Calculated properties

| formula | case | method | remark | result |
|---|---|---|---|---|
| Ru(0001) (clean surface) | reaction Ru(EtCp)(NC4H4) → Ru(EtCp)* + NC4H4* (Ru(EtCp)(NC4H4) = (ethylcyclopentadienyl)(pyrrolyl)ruthenium) at a full inhibitor layer of acetylacetone (enol) (bound by Hacac → C5H7O2* + ½ H2; 2.5 per nm²), cell footprint 1.57 nm² | r2SCAN+rVV10 | an unconfirmed saddle; the inhibitors move aside, over an unknown barrier | transition-state Bader charge of the reacting N atom -1.25 e |
| amorphous Si3N4 with 4.3 NH2 and 4.3 NH per 100 Å² of surface | reaction N-H* + MoF6 → N-MoF5* + HF at a full inhibitor layer of acetic acid (bound by AcOH + NH2* → C2H3O2* + NH3; 4.3 per nm²), cell footprint 1.16 nm² | r2SCAN+rVV10 | one patch of a glass that a learned potential made; the slab has a lower form | transition-state Bader charge of the reacting N atom -1.91 e; transition-state Bader charge of the reacting H atom 0.63 e; transition-state Bader charge of the reacting Mo atom 3.07 e; transition-state Bader charge of the reacting F atom -0.70 e |
| bare TiN(100) surface | reaction TiCl4 → TiCl3* + Cl*, cell footprint 1.16 nm² | r2SCAN+rVV10 | a structure isn't fully relaxed | transition-state Bader charge of the reacting N atom -1.88 e; transition-state Bader charge of the reacting Cl atom -0.72 e |
| amorphous SiO2 with 4.1 OH/nm² | reaction [C5H15N2Si]* + Ru(tmm)(CO)3 → [C5H15N2Si]Ru(tmm)(CO)2* + CO (Ru(tmm)(CO)3 = tricarbonyl(trimethylenemethane)ruthenium) at a full inhibitor layer of tris(dimethylamino)(methyl)silane (bound by SiMe(NMe2)3 + H* → SiC5H15N2* + C2H7N; 1.4 per nm²), less one molecule per cell,, cell footprint 1.45 nm² | r2SCAN+rVV10 | an unconfirmed saddle; one patch of a glass that a learned potential made; the slab has a lower form | transition-state Bader charge of the reacting N atom -1.45 e; transition-state Bader charge of the reacting Ru atom 0.85 e; transition-state Bader charge of the reacting C atom 1.11 e |
| clean iridium (111) surface | reaction NMe2* → MeN=CH2* + H* (ligand's decomposition on a metal; following HNMe2 → NMe2* + H), cell cross-section 1.02 nm² parallel to the surface | r2SCAN+rVV10 | - | transition-state Bader charge of the reacting N atom -0.98 e; transition-state Bader charge of the reacting C atom 0.24 e; transition-state Bader charge of the reacting H atom 0.06 e |
| amorphous Al2O3 with 7.2 OH per nm² | reaction [C6H6N]* + AlMe2(OiPr) → Me* + [C6H6N]AlMe(OiPr) (AlMe2(OiPr) = isopropoxodimethylaluminium) at a full inhibitor layer of aniline (bound by aniline + OH* → C6H6N* + H2O; 4.5 per nm²), 1.11 nm² cell | r2SCAN+rVV10 | an unconfirmed saddle; one patch of a glass that a learned potential made; the slab has a lower form | transition-state Bader charge of the reacting N atom -1.54 e; transition-state Bader charge of the reacting C atom -0.78 e |
| AlN(10-10), with one F on each top Al and one H on each top N | etch step *AlF + HCl(g) → *AlF-Cl + H (on 1 N) (HCl splitting its H-Cl bond), 0.93 nm² cell | r2SCAN+rVV10 | charges from the smooth valence density | transition-state Bader charge q of the reacting nitrogen atom -2.27 e; transition-state Bader charge q of the reacting aluminum atom 2.44 e; transition-state Bader charge q of the reacting chlorine atom -0.51 e; transition-state Bader charge q of the reacting hydrogen atom 0.36 e |
| bare Cu(111) | reaction C5H7O2* + NH3 → Hacac + NH2* at a full inhibitor layer of acetylacetone (enol) (bound by Hacac → C5H7O2* + ½ H2; 2.7 per nm²), 1.48 nm² cell | r2SCAN+rVV10 | other bonds change too | transition-state Bader charge of the reacting N atom -1.22 e; transition-state Bader charge of the reacting H atom 0.62 e |
| Mo(110) (clean surface) | reaction Mo(NtBu)2(NMe2)2 → Mo(NtBu)(NMe2)2* + NtBu* (Mo(NtBu)2(NMe2)2 = bis(tert-butylimido)bis(dimethylamido)molybdenum) at a full inhibitor layer of acetic acid (bound by AcOH → C2H3O* + O* + ½ H2; 3.9 per nm²), cell footprint 1.54 nm² | r2SCAN+rVV10 | an unconfirmed saddle; the inhibitors move aside, over an unknown barrier | transition-state Bader charge of the reacting N atom -1.21 e |
| disordered RuO2 layer on Ru(0001), with 3.8 OH per nm² (a model of ruthenium's native oxide) | reaction [C4H12NSi]* + Ru(tmm)(CO)3 → [C4H12NSi]Ru(tmm)(CO)2* + CO (Ru(tmm)(CO)3 = tricarbonyl(trimethylenemethane)ruthenium) at a full inhibitor layer of bis(dimethylamino)dimethylsilane (bound by SiMe2(NMe2)2 + H* → SiC4H12N* + C2H7N; 1.9 per nm²), 1.57 nm² cell | r2SCAN+rVV10 | an unconfirmed saddle; one patch of a glass that a learned potential made | transition-state Bader charge of the reacting N atom -1.46 e; transition-state Bader charge of the reacting Ru atom 0.86 e; transition-state Bader charge of the reacting C atom 1.15 e |
| W(110) (clean surface) | reaction [C6H5N3]* + Mo(CO)6 → [C6H5N3]Mo(CO)5* + CO at a full inhibitor layer of benzotriazole (bound by benzotriazole → C6H5N3*; 2.0 per nm²), cell footprint 1.48 nm² | r2SCAN+rVV10 | - | transition-state Bader charge of the reacting N atom -0.72 e; transition-state Bader charge of the reacting Mo atom 1.45 e; transition-state Bader charge of the reacting C atom 1.07 e |
| amorphous Ta2O5 with 4.7 OH/nm² | reaction [C6H6N]* + Ru(tmm)(CO)3 → [C6H6N]Ru(tmm)(CO)2* + CO (Ru(tmm)(CO)3 = tricarbonyl(trimethylenemethane)ruthenium) at a full inhibitor layer of aniline (bound by aniline + OH* → C6H6N* + H2O; 3.9 per nm²), cell footprint 1.27 nm² | r2SCAN+rVV10 | one patch of a glass that a learned potential made; the slab has a lower form | transition-state Bader charge of the reacting N atom -1.26 e; transition-state Bader charge of the reacting Ru atom 0.89 e; transition-state Bader charge of the reacting C atom 1.18 e |